DFT results

Calculations on WZn2Ga (space group P4/mmm) with LDA yield a mean density of states in a window of roughly ±0.2 eV centred on E_F of 0.601 states/eV per atom and an average Fermi velocity of 4.021 10⁵ m/s.
With r²SCAN+D3(BJ)-ATM+SOC, we obtain for Nb2GaC MAX phase ((0001) plane strained biaxially by +1.5%, remaining dimensions unchanged) a mean density of states in a window of roughly ±0.2 eV centred on E_F of 0.436 states/eV per atom, an E_strain of 8.457 meV atom⁻¹ and a ⟨σ_∥⟩ (tension positive) of 5.959 GPa.
With PBEsol+SOC, we obtain for W3Co (space group Pm-3n) a mean density of states in a window of roughly ±0.2 eV centred on E_F of 1.191 states/eV per atom, a largest single-site spin moment (m_max) of 0.873 μ_B and a largest absolute orbital contribution to an atom's magnetic moment of 0.136 μ_B.
Calculations on L12 TaRh3 (space group Pm-3m) with sX-LDA yield a mean density of states in a window of roughly ±0.2 eV centred on E_F of 0.372 states/eV per atom and an average Fermi velocity of 7.466 10⁵ m/s.
With LDA, we obtain for Sc3ZnAl2 (space group P4/mmm) a mean density of states in a window of roughly ±0.2 eV centred on E_F of 0.593 states/eV per atom, a polycrystalline shear modulus in the Voigt-Reuss-Hill approximation of 47.83 GPa, an aggregate Young's modulus Y (VRH) of 121.4 GPa, an elastic stiffness c11 of 117.1 GPa, an elastic stiffness c12 of 68.55 GPa and an elastic stiffness c13 of 79.04 GPa.
Calculations on Ti2MnVPt4 (space group Cmmm) with HISS yield a mean density of states in a window of roughly ±0.2 eV centred on E_F of 0.220 states/eV per atom, a spin polarisation near the Fermi level of -13.12 % and a largest single-site spin moment (m_max) of 4.438 μ_B.
With LDA, we obtain for HfRhIrSn (space group F-43m) a mean density of states in a window of roughly ±0.2 eV centred on E_F of 0.752 states/eV per atom and an average Fermi velocity of 3.516 10⁵ m/s.
With HSE06, we obtain for NbCo2Zn (space group Fm-3m) (+2.4% biaxial strain in the (001) plane) a mean density of states in a window of roughly ±0.2 eV centred on E_F of 0.366 states/eV per atom, a spin polarisation near the Fermi level of -41.97 % and a largest single-site spin moment (m_max) of 1.896 μ_B.
With PBEsol, we obtain for Nb5Ru (space group P4/mmm) a mean density of states in a window of roughly ±0.2 eV centred on E_F of 0.780 states/eV per atom, a polycrystalline shear modulus in the Voigt-Reuss-Hill approximation of 56.77 GPa, an aggregate Young's modulus Y (VRH) of 156.1 GPa, an elastic stiffness c11 of 299.4 GPa, an elastic stiffness c12 of 186.5 GPa and an elastic stiffness c13 of 142.7 GPa.
With rev-vdW-DF2, we obtain for ZrMo (space group P4/nmm) a mean density of states in a window of roughly ±0.2 eV centred on E_F of 1.017 states/eV per atom.
With LDA, we obtain for Nb2H (space group C222) a mean density of states in a window of roughly ±0.2 eV centred on E_F of 0.588 states/eV per atom and an average Fermi velocity of 5.080 10⁵ m/s.
With r2SCAN, we obtain for Zr2C (space group P42/mnm) a mean density of states in a window of roughly ±0.2 eV centred on E_F of 0.665 states/eV per atom, an isotropically averaged Drude plasma energy of 3.945 eV, a basal-plane Drude plasma energy ħω_p of 3.737 eV, a Drude plasma energy ħω_p along the c axis of 4.330 eV, a direction-averaged ρλ of 13.32 10⁻¹⁶ Ω m² and a resistivity–mean free path product in the basal plane of 14.56 10⁻¹⁶ Ω m².
Calculations on fluorite-type LaH2 (space group Fm-3m) (+1% isotropic strain within the (110) plane) with LDA yield a mean density of states in a window of roughly ±0.2 eV centred on E_F of 0.318 states/eV per atom, an average Fermi velocity of 5.067 10⁵ m/s, an E_strain of 0.965 meV atom⁻¹ and a ⟨σ_∥⟩ (tension positive) of 1.348 GPa.
With r2SCAN, we obtain for 3R-TaSe2 (space group R3m) (+1.5% shear deformation between [1-100] and [11-20]) a mean density of states in a window of roughly ±0.2 eV centred on E_F of 0.762 states/eV per atom and an average Fermi velocity of 2.743 10⁵ m/s.
With r2SCAN, we obtain for CaSc2AlO (space group P4/mmm) a mean density of states in a window of roughly ±0.2 eV centred on E_F of 0.499 states/eV per atom, an isotropically averaged Drude plasma energy of 2.906 eV, a basal-plane Drude plasma energy ħω_p of 3.026 eV, a Drude plasma energy ħω_p along the c axis of 2.651 eV, a direction-averaged ρλ of 20.27 10⁻¹⁶ Ω m² and a resistivity–mean free path product in the basal plane of 18.12 10⁻¹⁶ Ω m².
With r²SCAN+D3(BJ), we obtain for NbBSe (space group R-3m) ([1-100] axis strained uniaxially by -0.75%) a mean density of states in a window of roughly ±0.2 eV centred on E_F of 0.211 states/eV per atom, an E_strain of 0.717 meV atom⁻¹ and a uniaxial stress (tension positive) of -2.095 GPa.
Calculations on NiCu3In2 (space group P-3m1) (+2.4% isotropic strain within the (10-10) plane) with HSE06 yield a mean density of states in a window of roughly ±0.2 eV centred on E_F of 0.255 states/eV per atom and a ⟨σ_∥⟩ (tension positive) of 2.606 GPa.
Calculations on TiPt2SSe5 (space group P3m1) with GFN1-xTB (tight binding) (remark: doubtful: it relaxed to a cell whose proportions differ from the given one's by over 8%) yield a mean density of states in a window of roughly ±0.2 eV centred on E_F of 1.191 states/eV per atom.
Calculations on Zr4PdAu (space group I422) (lattice parameters set to Zr4PdCu values) with LDA yield a mean density of states in a window of roughly ±0.2 eV centred on E_F of 1.034 states/eV per atom.
With PBEsol, we obtain for RhZnCu4 (space group F-43m) a mean density of states in a window of roughly ±0.2 eV centred on E_F of 0.453 states/eV per atom, a polycrystalline shear modulus in the Voigt-Reuss-Hill approximation of 56.34 GPa, an aggregate Young's modulus Y (VRH) of 152.2 GPa, an elastic stiffness c11 of 232.4 GPa, an elastic stiffness c12 of 139.1 GPa and an elastic stiffness c44 of 63.92 GPa.
With r2SCAN, we obtain for HfTaNb2C2 (space group P3m1) (lattice parameters set to TiTaNb2C2 values) a mean density of states in a window of roughly ±0.2 eV centred on E_F of 0.538 states/eV per atom, an isotropically averaged Drude plasma energy of 3.403 eV, a basal-plane Drude plasma energy ħω_p of 3.480 eV, a Drude plasma energy ħω_p along the c axis of 3.244 eV, a direction-averaged ρλ of 15.34 10⁻¹⁶ Ω m² and a resistivity–mean free path product in the basal plane of 14.91 10⁻¹⁶ Ω m².
Calculations on W2V2CN3 (space group Cmmm) (lattice parameters set to Ti2V2CN3 values) with PBEsol yield a mean density of states in a window of roughly ±0.2 eV centred on E_F of 0.654 states/eV per atom.
Calculations on Nb2Mo2CN3 (space group Pm) with optB88-vdW yield a mean density of states in a window of roughly ±0.2 eV centred on E_F of 0.256 states/eV per atom.
With LAK, we obtain for Sc2ZrN3 (space group Immm) (uniaxial [010] strain of -1.5%, laterally clamped) a mean density of states in a window of roughly ±0.2 eV centred on E_F of 0.182 states/eV per atom.